Calculated properties

Calculations on Cs2PbCo3F12 (P-1, #2) with r²SCAN+U yield an effective density of states for holes at T = 300 K of 4e+20 cm^-3, a separation of the two highest valence bands in the VBM spin channel of 0.05 eV and an energy separation between the spin-up and spin-down valence-band maxima of 0.68 eV.
With DFT (r2SCAN), we obtain for Au2SnBi (R-3m, #166) a n(Au 5d) per atom summed over filled states of 9.6, a DOS-weighted average of E − EF over occupied Au 5d states of -4.77 eV, a n(Sn 5s) per atom summed over filled states of 1.7, a DOS-weighted average of E − EF over occupied Sn 5s states of -7.11 eV, a n(Sn 5p) per atom summed over filled states of 2.6 and a DOS-weighted average of E − EF over occupied Sn 5p states of -3.43 eV.
With DFT (r2SCAN), we obtain for Ti2Cu3 (I4/mmm, #139) a 3d-projected local density of states at the Fermi level per eV per titanium atom of 0.90 and a 3d-projected local density of states at the Fermi level per eV per copper atom of 0.11.
With r²SCAN+rVV10, we obtain for TlAgTe3 (C2/c, #15) an energy spacing of the two uppermost valence bands of 0.28 eV.